First-principles data

## sapphire (aluminum oxide), complex formed by H in an interstitial position and N at the O position (H(i)–N(O)), charge -1, spin 1/2, about C1 symmetry, nucleus: H with 2 Al at 1.93 to 1.96 Å and 6 O at 2.02 to 2.04 Å, part of the defect and with the most spin
DD-PBE0 on HSE06 geometries results
remark: this charge is never the stable one
¹H isotropic hyperfine coupling constant: 1438 MHz
¹H anisotropic hyperfine constant b (A∥ = a + 2b): 8.25 MHz
spin density integrated over the atom's Voronoi cell: 0.670 electrons

## monoclinic hafnia, complex formed by H in an interstitial position and La at the Hf position (H(i)–La(Hf)), charge +1, spin 1/2, about C1 symmetry, nucleus: H with 1 O at 0.98 Å, 1 Hf at 2.33 Å and 1 La at 2.85 Å, part of the defect, 3.95 Å from the atom with the most spin
r2SCAN on HSE06 geometries results
¹H isotropic hyperfine coupling constant: -0.05 MHz
¹H anisotropic hyperfine constant b (A∥ = a + 2b): 0.82 MHz
spin density integrated over the atom's Voronoi cell: 0.000 electrons